Within r2SCAN+rVV10, the ligand transfer F* + PCl3 → Cl* + PFCl2, which hands Cl to a top Ga atom (originally bonded to 3 F and 2 O) on surface-fluorinated β-Ga2O3(010), 11.6 F nm⁻² (1.37 nm² cell) (remark: the surface is metastable, as it has a lower form) is found to have an interatomic Cl-Ga distance in the activated complex (bond made by the reaction) of 2.24 Å, an interatomic P-F distance in the activated complex (bond made by the reaction) of 2.26 Å, an interatomic P-Cl distance in the activated complex (bond cleaved by the reaction) of 2.55 Å and a lower bound on the imaginary frequency of the transition state of 53 cm-1.